a single Mg adatom at an A step (with a square microfacet) of Al(111) by transition-state theory on PBEsol with r²SCAN+rVV10's prefactor (remark: the same calculation in r2SCAN+rVV10 missed its lab check on barriers) -> rate per path of hopping along the step's foot (25 °C) 2.3e+09 s⁻¹, rate per path of hopping along the step's foot (100 °C) 1e+10 s⁻¹, rate per path of hopping along the step's foot (250 °C) 5.9e+10 s⁻¹, rate per path of hopping along the step's foot (400 °C) 1.5e+11 s⁻¹